1. Be₂Zn₃Se₅(11-20) surface [R3m], 5.8 Å thick film: GGA-PBEsol calculated min. direct gap 2.082 eV
2. CdO [Pm-3n], (111) surface, 3.6 Å film: r²SCAN calculated min. direct gap 2.087 eV; vs experiment: bulk CdO (rocksalt, Fm-3m): smallest direct gap = 2.3 eV (optical band gap)